Calculated properties

When gaseous NiCp(OH) (name: (cyclopentadienyl)(hydroxo)nickel) is calculated with G0W0@ωB97X-D3(BJ)//ωB97X-D3(BJ) (remark: not checked against measurements), the ionization energy of occupied level 1, counted from the highest, degenerate levels grouped is 8.4 eV, the ionization energy of occupied level 2, counted from the highest, degenerate levels grouped is 9.5 eV, the ionization energy of occupied level 3, counted from the highest, degenerate levels grouped is 9.9 eV, the ionization energy of occupied level 4, counted from the highest, degenerate levels grouped is 10.1 eV, the ionization energy of occupied level 5, counted from the highest, degenerate levels grouped is 10.1 eV and the ionization energy of occupied level 6, counted from the highest, degenerate levels grouped is 10.6 eV.
We ran DD-PBE0 on HSE06 geometries on the Al(Hf)–Si(Hf) center in monoclinic hafnia in P21/c (charge 0, spin 1/2, about C1 symmetry, nucleus: O with 1 O at 2.13 Å and 3 Hf at 2.14 to 2.20 Å, with the most spin) (remark: a lower, rearranged state exists) and found that its isotropic ¹⁷O HFCC is -78.3 MHz, its anisotropic part b of the ¹⁷O hyperfine interaction (A∥ = a_iso + 2b) is -92.5 MHz, its e²qQ/h for ¹⁷O is -8.24 MHz and its site spin magnetisation (Voronoi-cell integration) is 0.571 electrons.
We ran binary-encounter-Bethe (BEB) theory on G0W0 levels//ωB97X-D3(BJ) on gaseous HfCl3(hmds) (name: (bis(trimethylsilyl)amido)trichlorohafnium) (remark: not checked against measurements) and found that its electron-impact TICS at 10 eV is 0.0309 Å², its electron-impact TICS at 12 eV is 0.766 Å², its electron-impact TICS at 15 eV is 5.52 Å², its electron-impact TICS at 20 eV is 15.9 Å², its electron-impact TICS at 30 eV is 29.8 Å² and its electron-impact TICS at 50 eV is 40.2 Å².
When a surface O atom (bonded to H and 2 La, and to Ta of the adsorbate; donating an H bond to O; level with the adsorbate-free surface's top heavy atom) beside the adsorbed product of the step O-H* + Ta(NtBu)(NEt2)3 → O-Ta(NtBu)(NEt2)2* + HNEt2 on hydroxylated (0001) surface of hexagonal La2O3 with 10.0 OH groups per nm² (adsorbed at an areal density of 0.83/nm²) is calculated with r2SCAN+rVV10 (remark: one of several forms of this termination; the surface is metastable, as it has a lower form; the product may have lower forms), the bond distance R(O–H) is 0.96 Å, the shortest O–La bond length is 2.54 Å, the longest O–La bond is 2.58 Å, the interatomic distance of the O-Ta bond (substrate to adsorbate) is 2.23 Å and the H···acceptor distance of the hydrogen bond donated to O is 2.29 Å.
When 4H-SiC (P63mc) doped with 7.6×10²⁰ cm⁻³ Cd (1.56% of the C sublattice) (neutral impurity under periodic boundary conditions, hexagonal-layer site surrounded by 4 Si, site-symmetry group 3m, cell held at the undoped r2SCAN lattice, without spin-orbit coupling) is calculated with HSE06 on r2SCAN geometries (remark: not checked against measurements), the calculated mean energy of the lowest minority-spin Cd p level in the gap (above the valence band edge) is 1.92 eV, the calculated bottom of the lowest minority-spin Cd p level in the gap (above the valence band edge) is 1.88 eV, the calculated top of the lowest minority-spin Cd p level in the gap (above the valence band edge) is 1.93 eV, the filling of the lowest minority-spin Cd p level in the gap is 100 % and the share on Cd of the lowest minority-spin Cd p level in the gap is 28 %.
When an O atom (bonded to C; one of 3 alike) of intact adsorbed Co(CO)3(NO) on bare Ir(111) (coverage 0.98 per nm²) is calculated with r2SCAN on r2SCAN+rVV10 geometries (remark: at best metastable, as a reacted form is lower), the Q_Bader of O (ground state) is -1.12 e, the Bader charge on core-ionised O, counting the hole's positive charge is -0.73 e and the Bader electrons gained by the adsorbate upon core-hole creation (overestimates the charge transfer) is 0.90.
We ran r2SCAN+rVV10 on 1T-HfS2 monolayer, free-standing, with one top-side S point vacancy and one Ca atom (remark: this method missed its lab check) and found that its saddle-point energy for permeation relative to the free atom is -0.33 eV, its energy change on moving one Ca atom from the bulk to the transition state for crossing the sheet is 1.91 eV and its saddle-point energy for permeation through the sheet, relative to an adatom on the pristine sheet is 3.35 eV.
We ran BEEF-vdW on rev-vdW-DF2 geometries on an ordered monolayer of the phosphonic acid C10H6F17O3P (R-PO(OH)2 → RPO3H* + ½ H2, R = 1H,1H,2H,2H-perfluorodecyl) on pristine (111) facet of Pd (3.81 molecules/nm², 1 per cell) (remark: this kind of calculation missed its lab check; r2SCAN+rVV10's magnetism here may be an artefact; such changes were mostly too negative) and found that its overlayer-induced change in work function ΔW is 0.97 eV.
When molybdenum interstitial at the 90° Shockley partial in silicon in Fd-3m (Burgers vector 1/6⟨112⟩, line along ⟨110⟩, glide plane (111), core structure: glide set, with the single-period reconstruction, one defect per 15.4 Å of line) is calculated with r2SCAN (remark: this method missed its lab check; the clean core has a lower form, which was corrected for), the binding energy to the dislocation (positive = attractive) at a Fermi level 0.08 eV above the VBM is 0.58 eV and the binding energy to the dislocation (positive = attractive) at a Fermi level 0.59 eV above the VBM is 0.58 eV.
When the surface step Al(C2H5)2I* → Al(C2H5)I* + C2H5* on aluminum/copper-terminated θ-CuAl2(101) is calculated with r2SCAN+rVV10//rev-vdW-DF2 (remark: the same calculation in rev-vdW-DF2 missed its lab check; the barrier may be far too high, as the path may not begin at the reactant's lowest pose; no saddle was found on the path), the E_max(proposed path) − E(gas-phase reactant) is -1.36 eV.
We ran r2SCAN molecular dynamics on the recoil ejection of AlO from the surface of clean Al(110) surface after addition of 1.1 O/nm² (kick along the outward normal to the group AlO as a whole with ligands that it shared with its neighbours, which has 6 Al-Al and 2 O-Al bonds to the surface and whose Al lies 0.43 Å below the highest atom, 0.90 nm² cell at 0 K) (remark: this method missed its lab check on differences between elements' cohesive energies; the threshold for a recoil of one of its atoms alone could be quite different) and found that its minimum recoil energy for the Al to leave as Al2O is 5.81 eV.
We ran r2SCAN on the Ta-decorated Σ9 (221)[1-10] symmetric tilt grain boundary in fcc Rh (replacing Rh, 2.31 solute atoms per nm²) and found that its minimum Ta-Rh distance is 2.65 Å, its Ta solute Bader net charge is 1.64 e and its grain boundary expansion relative to the clean boundary, measured along the boundary normal is 0.04 Å.